DFT results

| Compound | Theory | Remark | Result |
|---|---|---|---|
| Na$_3$OCl(100) (Pm-3m)/BaTiO$_3$(100) (P4mm) interface | r2SCAN+rVV10 | - | work of separation 1.98 J/m²; shortest distance across 1.84 Å; interface dipole -2.55 eV |
| Fm-3m Co(111) on Fm-3m ThP(100) | r2SCAN+rVV10 | - | work of separation 2.68 J/m²; shortest distance across 2.39 Å; contact potential 2.35 eV |
| TiAl(101) on a Sc$_2$O$_3$(110) substrate | r2SCAN+rVV10 | this method failed a lab check: a work of adhesion's change between two substrates | work of separation 1.62 J/m²; work of adhesion (at most twice the metal's surface energy) 1.62 J/m²; contact angle 102 degrees |
| P42/mnm MgF2(101) on I4/mmm BaO2(110) | r2SCAN+rVV10 | - | work of separation 0.696 J/m²; shortest distance across 2.07 Å; interface dipole 1.71 eV |
| Rh(111) (Fm-3m)/Pt$_6$Si$_5$(001) (P2$_1$/m) interface | r2SCAN+rVV10 | - | work of separation 4.75 J/m²; shortest distance across 2.26 Å; contact potential 0.0836 eV |
| AuSn(10-10) (P6$_3$/mmc)/PtTe(0001) (R-3m) interface | r2SCAN+rVV10 | - | work of separation 0.677 J/m²; shortest distance across 2.91 Å; contact potential -0.402 eV |
| TbMg(100) (Pm-3m)/WC(10-11) (P-6m2) interface, coincidence cell 3 | r2SCAN+rVV10 | - | work of separation 3.78 J/m²; shortest distance across 2.47 Å; contact potential -1.34 eV |
| Ca$_2$SiO$_4$(100) (Pnma)/SiO$_2$(01-11) (P3$_2$21) interface | r2SCAN+rVV10 | - | work of separation 1.29 J/m²; shortest distance across 1.64 Å; interface dipole -2.22 eV |
| Ti$_3$AlC(100) (Pm-3m)/TiN(100) (Fm-3m) interface | r2SCAN+rVV10 | - | work of separation 4.43 J/m²; shortest distance across 2.07 Å; contact potential 1.56 eV |
| PbS(110) (Fm-3m)/LaScO$_3$(001) (Pnma) interface | r2SCAN+rVV10 | - | work of separation 1.02 J/m²; shortest distance across 2.30 Å; interface dipole 0.0583 eV |
| P-6m2 InSe(0001) on P63/mmc MoTe2(0001), fit 2 | r2SCAN+rVV10 | - | work of separation 0.246 J/m²; shortest distance across 3.68 Å; interface dipole 0.0858 eV |
| Fm-3m ZrO2(111) on I-42d MgGeAs2(100) | r2SCAN+rVV10 | - | work of separation 0.876 J/m²; shortest distance across 1.99 Å; interface dipole -0.591 eV |